Computed values

- amorphous indium gallium zinc oxide with an atomic ratio of In:Ga:Zn = 5:1:6, O atom (bonded to 2 In and 2 Zn; 3.45 Å from the defect) at an O vacancy (charge +2; the missing O was bonded to 2 In and 2 Zn; nearest metals In at 2.2 Å, Zn at 2.5 Å, Zn at 2.5 Å, Zn at 2.9 Å and Zn at 3.2 Å): r2SCAN (remark: such values missed their lab check; a learned potential made the glass; includes a lasting rearrangement of the glass) electric quadrupole coupling constant C_Q of the O-17 nucleus 1.86 MHz, EFG asymmetry parameter η 0.36
- amorphous indium gallium zinc oxide with an atomic ratio of In:Ga:Zn = 2:3:1, O atom (bonded to 1 In and 2 Ga at 1.86 to 2.23 Å), quenched structure 6, no defects: HSE06 on r2SCAN geometries (remark: such values missed their lab check; a learned potential made the glass) electric quadrupole coupling constant C_Q of the O-17 nucleus 5.43 MHz
- amorphous indium-gallium oxide (2:1 In:Ga), O atom (bonded to 2 In and 1 Ga at 1.86 to 2.07 Å), quenched structure 3, no defects: r2SCAN (remark: such values missed their lab check; a learned potential made the glass) electric quadrupole coupling constant C_Q of the O-17 nucleus 5.25 MHz, EFG asymmetry parameter η 0.24
- amorphous indium-zinc oxide (5:1 In:Zn), O atom (bonded to 3 In and 1 Zn at 2.04 to 2.19 Å), quenched structure 4, no defects: HSE06 on r2SCAN geometries (remark: such values missed their lab check; a learned potential made the glass) electric quadrupole coupling constant C_Q of the O-17 nucleus 2.38 MHz